Computed values

Crystal & Symmetry & Theory & Remark & Energy of mixing from LaTeF and YTeF in the R-3m structure [meV/atom] \\
\hline
LaY$_3$Te$_4$F$_4$ & P2/m, monoclinic & PET-MAD-S 1.6 (machine-learned potential) & doubtful: the cell and its end members may not have kept one structure & 47.80 \\